Computed values

r2SCAN predicts that NiPtCuSn in Pmmm, No. 47 has an electric field gradient Vzz at Ni of -4.22 ×10²¹ V/m², a nickel electric field gradient (EFG) asymmetry parameter of 0.15, a Ni NQCC (absolute value) of 16.5 MHz, a Ni NQR frequency ν_NQR (highest line) of 8.29 MHz, an electric field gradient Vzz at Cu of -4.97 ×10²¹ V/m² and a copper electric field gradient (EFG) asymmetry parameter of 0.39.
r2SCAN gives Ca2Pt4AuSi3 in P-4m2 a calculated density of 10.4 g cm⁻³.
r2SCAN+U predicts that KNaFeSi₄O₁₀ in P1̄, No. 2 has an electron effective mass me* at 2° from a of 0.52 m0, a me* at 2° from the (010) plane normal of 0.54 m0 and an electron mass 10° off the c-axis of 0.56 m0.
r2SCAN+rVV10 shifted to the HSE06 gap gives Ba2CeS4 in Pbam a refractive index along the a axis at 589 nm of 2.47, a refractive index at 589 nm for light polarized along b of 2.56 and a nc(589 nm) of 2.62.
r2SCAN predicts that SrYPd2In4 in Amm2 has a DOS at EF of 0.49 per eV per atom.
r2SCAN predicts that ScAgZnSn in Pmmm has a nearest-neighbour Ag–Zn distance of 2.96 Å and a nearest-neighbour Sc–Sn distance of 2.96 Å.
r2SCAN+rVV10 predicts that Cs2CdH2Br6 in C2/m has a 5p orbital population per Cs atom (occupied states) of 6.0, a Cs 5p-band center vs. VBM (occupied states) of -6.97 eV, a 4d orbital population per Cd atom (occupied states) of 10, a Cd 4d-band center vs. VBM (occupied states) of -7.29 eV, a 1s orbital population per H atom (occupied states) of 0.5 and a H 1s-band center vs. VBM (occupied states) of -5.84 eV.
r2SCAN + SOC gives AcAgTeSe in R-3m a magnitude of the valence-band spin splitting of 0.00 meV, a linear-in-k valence-band spin-splitting parameter of 0.00 eV Å, a conduction band spin-splitting energy of 0.00 meV and a spin-splitting parameter α of the conduction band of 0.00 eV Å.